| formula | symmetry | functional | formation enthalpy [eV atom⁻¹] |
|---|---|---|---|
| CrMo7Br16Cl8 | Cm | r2SCAN+U+rVV10 | -1.0 |
| rock-salt ZrB | - | r2SCAN | -0.4 |
| nickel iridium germanide (NiIrGe2) | Pmn21, #31 | r2SCAN | -0.3 |
| magnesium mercury indium telluride (MgHg4In2Te8) | I-4m2, #119 | r2SCAN+rVV10 | -0.4 |